First-principles data

r²SCAN predicts that Sc2CuAg in P4/mmm, #123 has a Sc 3d PDOS per atom integrated over occupied states of 1.9, a DOS-weighted average of E − EF over occupied Sc 3d states of -1.79 eV, a Cu 3d PDOS per atom integrated over occupied states of 9.7, a DOS-weighted average of E − EF over occupied Cu 3d states of -3.36 eV, an Ag 4d PDOS per atom integrated over occupied states of 9.7 and a DOS-weighted average of E − EF over occupied Ag 4d states of -5.37 eV.
r2SCAN + SOC gives Cs2BaCeSe4 in P2/m a spin splitting of the valence band of 0.00 meV, a valence-band spin-splitting constant of 0.00 eV Å, a SOC-induced conduction-band spin splitting of 0.00 meV and a SOC-induced spin-splitting parameter α (conduction band) of 0.00 eV Å.
r2SCAN+rVV10 predicts that CoPd5Se12 in C2/m has a partial DOS of Co 3d states at EF per eV and Co atom of 0.29, a partial DOS of Pd 4d states at EF per eV and Pd atom of 0.059 and a partial DOS of Se 4p states at EF per eV and Se atom of 0.19.
r²SCAN predicts that Ca4PtCu3 in Pmm2, #25 has a shortest Cu–Cu bond length of 2.43 Å, a nearest-neighbour Pt–Cu distance of 2.54 Å, a nearest-neighbour Ca–Cu distance of 2.96 Å and a nearest-neighbour Ca–Pt distance of 2.99 Å.
HSE06 predicts that Ba2NiUO6 in Fm-3m, #225 has a calculated Eg^dir of 3.24 eV and a calculated E_gap with SO coupling of 3.00 eV.
r²SCAN gives Hf2Zr2Ti3 in C2/m, #12 a volume of 20.4 Å³ per atom.
r²SCAN predicts that NaPdAlF6 in P-31c, #163 has a μ_0M_s of 0.21 T.
r2SCAN+rVV10 predicts that CaPO3F·2H2O in P-1, #2 has a main component Vzz of the EFG tensor at Ca of 1.47 ×10²¹ V/m², an asymmetry parameter η of the Ca EFG tensor of 0.27, a Ca NQCC (absolute value) of 1.45 MHz, a Ca NQR frequency ν_NQR (highest line) of 0.308 MHz, a main component Vzz of the EFG tensor at P of 8.16 ×10²¹ V/m² and an asymmetry parameter η of the P EFG tensor of 0.15.